DFT results

According to DFT (r2SCAN), the (001) surface of ZrTi4N5 in Immm (22.7 Å film) (remark: doubtful: it includes the strain energy of another functional's geometry) has a γ_surf of 2.88 J m⁻².
According to optB88-vdW, the (010) surface of Nb2AsP in Imm2 (3.4 Å film) has a CBM depth below vacuum of 5.06 eV.
At the DFT (r2SCAN) level, a neutral H interstitial defect in orthorhombic SnSi3O8 in Cmmm (relative to the pure elements, supercell of 24 atoms) shows a defect formation enthalpy ΔHf of 3.68 eV.
According to PW91, trigonal InGaSb2 in P3m1 (remark: doubtful: it includes the strain energy of another functional's geometry) has a ΔEf of -0.12 eV per atom.
According to MS2, the neutral Al vacancy (site 3 of 3) in triclinic GaAlAs2 in P1 (relative to the pure elements, supercell of 24 atoms) (remark: doubtful: it includes the strain energy of another functional's geometry) has a defect formation enthalpy ΔHf of 4.40 eV.
At the WC level, a (110)-oriented film of MgTaN2 (film thickness ~9 Å, {100}-oriented with respect to the parent cubic axes, Cd in place of the outermost Mg) shows a density of states N(E) averaged over approximately EF ± 0.2 eV of 0.281 states/eV per atom.
According to DFT (PBEsol), the (001) tetragonal tungsten silicide surface (15.7 Å thick film) has an E_vac − EF of 4.59 eV. In the lab, WSi2 (I4/mmm) shows a work function of 4.7 eV (300 K).
According to PET-MAD-S 1.6 (machine-learned potential), the neutral Ga vacancy (next to 1 As and 3 Sb) in trigonal Ga3PAsSb in P3m1 (relative to the pure elements, supercell of 24 atoms) has a defect formation enthalpy ΔHf of 1.97 eV.